Computed values

[PBEsol ΔSCF on r2SCAN+rVV10 geometries] clean RuAl(110), surface Ru atom (bonded to 6 Al and 4 Ru, and to C and W of the adsorbate; 0.1 Å above the adsorbate-free surface's top heavy atom; one of 2 alike) beside reacted W(CO)6 (split into C4O4W (on Al and Ru) and 2 × CO (on Ru)), adsorbed at an areal density of 1.00/nm² (remark: its lab check passed, but had no case like this; other products may be lower): Ru 3d5/2 chemical shift referenced to the substrate's own Ru 3d5/2 line = 0.45 eV